Simulation summary

[SOGGA] LiBO2 (space group I-42d): highest zone-centre vibration of the computed cell = 961.1 cm⁻¹
[SevenNet-l3i5 (machine-learned potential)] FeSbO4 (space group Cmmm): volume = 12 Å³ per atom
[DFT-r2SCAN] monoclinic La₄NAsSb₂ (space group P2/m): computed band gap = 0.0 eV
[HSE12] trigonal Pd₉CdIn₂ (space group P-3m1): density of states within about 0.4 eV of the Fermi level = 0.474 states/eV per atom, energy of mixing from Pd3In and Pd3Cd in the Pm-3m structure = -2.024 meV/atom